First-principles data

a (100)-oriented AuIn2Pd2 surface (P4/mbm) (thickness t = 7.4 Å) was studied in r²SCAN, where its vacuum work function equals 4.4 eV.
Within r²SCAN, a (001)-oriented CoGe2La surface (Cmcm) (thickness t = 8.4 Å) is found to have a mean density of states in a window of roughly ±0.2 eV centred on EF of 0.792 states/eV per atom.
Within HSE12s, a neutral rhodium-on-antimony antisite in Ba6RhSb2 (P31m) (cell size N_atoms = 27) is found to have a mean density of states in a window of roughly ±0.4 eV centred on EF of 0.684 states/eV per atom.
Y2Co2In (C2/c) was studied in GGA-PBEsol, where its formation enthalpy equals -0.3 eV/atom.
Within r2SCAN+D3(BJ), S substituting for O in BaH4O2Br2 (C2/c) (1 in 16) is found to have an energy of substitution of 3.2 eV.
HfSb2 (P4/nmm) was studied in HISS, where its mean density of states in a window of roughly ±0.4 eV centred on EF equals 0.268 states/eV per atom.
Bi3InTe6 (Cmc21) was studied in HISS, where its computed smallest direct gap equals 0.781 eV.
Within r2SCAN+SOC, a (101)-oriented Mo4Si3W surface (I4/mcm) (thickness t = 6.6 Å) is found to have a vacuum work function of 4.4 eV.
Within GGA-PBEsol, Au3Cd2Cu10La6Sn9 (C2) (intermediate pair) (remark: doubtful) is found to have a pair interaction energy (negative = attractive) of -0.027 eV.
Al5Co4Ir (Cmmm) was studied in PET-OMat-S (machine-learned potential) (remark: without LO-TO splitting), where its highest optical phonon frequency at Γ equals 404 cm-1.
CrPt3Rh2 (Cm) was studied in PET-OMat-S (machine-learned potential), where its ΘD (elastic) equals 314.4 K.
Within PET-OMat-S (machine-learned potential), substitutional tungsten on the rhodium site in RhTi2 (I4/mmm) (1 out of 9) is found to have an energy of substitution of 1.9 eV.
CuAgSn8 (C222) was studied in r²SCAN, where its mean density of states in a window of roughly ±0.4 eV centred on EF equals 0.420 states/eV per atom and its alloy formation enthalpy from the Ccce parent compounds AgSn4 and CuSn4 equals 1.260 meV atom⁻¹.
A neutral vanadium-on-selenium antisite (site 1 of 3) in Mo3Se3Te5V (P3m1) (cell size N_atoms = 36) was studied in PBEsol+DMFT, where its maximum long-time d-shell magnetic moment in the paramagnetic phase equals 1.479 μB and its instantaneous d-shell moment (maximum over sites) equals 2.422 μB.
AuPd3Sb8 (R-3) was studied in optB88-vdW (remark: doubtful: it includes the strain energy of another functional's geometry), where its formation enthalpy equals -0.2 eV/atom.
Within HSE06, Se substituting for Te (site 2 of 5) in La4SbTe7 (P-4m2) (1 in 14) (remark: doubtful) is found to have a mean density of states in a window of roughly ±0.4 eV centred on EF of 0.145 states/eV per atom.
As2Co3PSc6 (C2) was studied in SevenNet-0 (machine-learned potential), where its Hill-averaged shear modulus GH equals 26.50 GPa, its E_VRH equals 73.24 GPa, its highest zone-center phonon frequency of the computed cell equals 249.8 cm-1, its alloy formation enthalpy from the Amm2 parent compounds Sc2CoAs and Sc2CoP equals 4.539 meV atom⁻¹, its Poisson's ratio from the Hill-averaged bulk and shear moduli equals 0.382 and its polycrystalline longitudinal sound velocity equals 5.254 km/s.
Within OFR2, a neutral magnesium-on-indium antisite in In2Mg3Pd4 (P-3m1) (pure-element reservoirs, 36-atom supercell) (remark: doubtful: it includes the strain energy of another functional's geometry) is found to have a defect formation energy of 0.0 eV.
Within MS-B86bl, Al substituting for Ru in L12 NbRu3 (Pm-3m) (1 in 24) is found to have a mean density of states in a window of roughly ±0.4 eV centred on EF of 1.020 states/eV per atom.
Ba3Zn2NiO6 (C2) was studied in LDA+U, where its me* equals 0.54 m_0.
Within GGA-PBEsol, SrMg5Te5Se (Cm) is found to have an average volume per atom of 26 Å³/atom.
Within r2SCAN+rVV10, AsNaNiO4 (R-3) is found to have a highest spin magnetic moment among all atomic sites of 1.686 μB.
Within r²SCAN, the (010) surface of Ba4Sr2Ca3 (C2/m) (7.0 Å film) is found to have a mean density of states in a window of roughly ±0.2 eV centred on EF of 1.754 states/eV per atom.
Substitutional cadmium on the palladium site (next to 5 Pd and 5 Ti) in Pd5Ti3 (P4/mmm) (10% Cd doping) was studied in HSE06, where its mean density of states in a window of roughly ±0.4 eV centred on EF equals 0.459 states/eV per atom.